Calculated properties

Formula	Case	Method	Remark	Nuclear stopping cross section at 194 eV [eV Å²]	Nuclear stopping cross section at 582 eV [eV Å²]	Nuclear stopping cross section at 1940 eV [eV Å²]	Nuclear stopping cross section at 5819 eV [eV Å²]
lutetium–rhenium neutral-atom pair in isolation	Lu → Re (at rest), vs. E_lab, classical scattering on the repulsive part of V(r), lowest state found	scalar-relativistic r2SCAN	not checked against measurements	477	983	2020	3620